- Sn substituting for Al at the Σ5 (310)[001] symmetric tilt grain boundary in CsCl-type RuAl, 1.18 solute atoms per nm²: r2SCAN (remark: not checked against measurements) E_seg at the most stable site vs. the same site type in bulk RuAl (negative if bound) -0.05 eV